DFT results

Task: estimate the LDA result for NaLi2AcP2 (P-3m1).
Answer: bulk modulus B 57 GPa

Task: estimate the PET-OMat-S (machine-learned potential) result for Cs2LiGaCl6 (P-3m1).
Answer: bulk modulus B 11 GPa

Q: What does PET-OMat-S (machine-learned potential) give for BaAuSi (barium gold silicide) (P6_3/mmc)?
A: The bulk modulus B is 53 GPa.

Q: What does rVV10 give for SSe2TeTi2 (P3m1)?
A: The bulk modulus B is 36 GPa.

Q: What does PBEsol give for In7As6Sb (R3m)?
A: The bulk modulus B is 53 GPa.

Task: estimate the PBEsol result for Br4ClIn3Na2 (C2/m).
Answer: bulk modulus B 18 GPa

Task: estimate the PET-OMat-S (machine-learned potential) result for Ag6Au2TeSe3 (R3).
Answer: bulk modulus B 46 GPa

Task: estimate the PET-OMat-S (machine-learned potential) result for La3Zn2Ge (lanthanum zinc germanide) (Cmmm).
Answer: bulk modulus B 50 GPa